DFT results

formula	case	theory	remark	result
amorphous InGaZnO_x (In/Ga/Zn molar ratio 4/2/3)	O atom (bonded to 4 In; 2.38 Å from the defect) at an O vacancy holding one H (charge -1; as H on metal; the missing O was bonded to 3 In and 1 Zn; nearest metals In at 2.0 Å, In at 2.0 Å, Zn at 2.3 Å, In at 2.7 Å and Zn at 3.2 Å)	HSE06 on r2SCAN geometries	such values missed their lab check; a learned potential made the glass; it may ionize in a larger cell; metals trap two of the electrons, and in HSE06 such forms are almost never as stable as charge +1	¹⁷O quadrupolar coupling constant C_Q -4.62 MHz
amorphous In-Ga-O with In:Ga = 1:2	O atom (bonded to 1 In and 2 Ga; 3.40 Å from the defect) at interstitial H (charge -1; as a hydroxyl; nearest metals Ga at 2.3 Å, Ga at 2.5 Å, In at 2.5 Å, Ga at 2.9 Å and In at 3.0 Å)	r²SCAN	such values missed their lab check; a learned potential made the glass; metals trap two of the electrons, and in HSE06 such forms are almost never as stable as charge +1; includes a lasting rearrangement of the glass	¹⁷O quadrupolar coupling constant C_Q 5.79 MHz; asymmetry parameter of the nuclear quadrupole interaction 0.18
amorphous In-Zn-O with In:Zn = 5:1	O atom (bonded to 3 In; 2.82 Å from the defect) at an O vacancy (charge +2; the missing O was bonded to 4 In; nearest metals In at 2.4 Å, In at 2.4 Å, In at 2.5 Å, In at 2.6 Å and Zn at 3.7 Å)	r²SCAN	such values missed their lab check; a learned potential made the glass	¹⁷O quadrupolar coupling constant C_Q 4.26 MHz; asymmetry parameter of the nuclear quadrupole interaction 0.73
amorphous In-Ga-O with In:Ga = 3:1	O atom (bonded to 3 In at 2.07 to 2.19 Å), defect-free, quenched sample 8	r²SCAN	such values missed their lab check; a learned potential made the glass	¹⁷O quadrupolar coupling constant C_Q 4.82 MHz; asymmetry parameter of the nuclear quadrupole interaction 0.76
amorphous InGaZnO_x (In/Ga/Zn molar ratio 1/3/2)	O atom (bonded to 3 Ga at 1.84 to 1.96 Å), defect-free, quenched sample 8	r²SCAN	such values missed their lab check; a learned potential made the glass	¹⁷O quadrupolar coupling constant C_Q 4.09 MHz; asymmetry parameter of the nuclear quadrupole interaction 0.64
amorphous In-Ga-O with In:Ga = 1:5	O atom (bonded to 3 Ga; 3.14 Å from the defect) at an O vacancy with two H 4.0 and 5.8 Å away (charge +2; as one H on metal and a hydroxyl; the missing O was bonded to 3 Ga; the metals nearest to the vacant site are Ga at 2.1 Å, Ga at 2.2 Å, Ga at 2.6 Å, Ga at 2.8 Å and Ga at 3.0 Å)	LAK on r2SCAN geometries	such values missed their lab check; a learned potential made the glass; includes a lasting rearrangement of the glass	¹⁷O quadrupolar coupling constant C_Q 4.54 MHz
amorphous Ga-Zn-O with Ga:Zn = 1:5	O atom (bonded to 1 Ga and 3 Zn at 1.88 to 2.12 Å), defect-free, quenched sample 5	HSE06 on r2SCAN geometries	such values missed their lab check; a learned potential made the glass	¹⁷O quadrupolar coupling constant C_Q 1.86 MHz
amorphous InGaZnO_x (In/Ga/Zn molar ratio 2/1/1)	O atom (bonded to 2 In and 2 Zn at 1.89 to 2.33 Å), defect-free, quenched sample 8	r²SCAN	such values missed their lab check; a learned potential made the glass	¹⁷O quadrupolar coupling constant C_Q 3.54 MHz; asymmetry parameter of the nuclear quadrupole interaction 0.68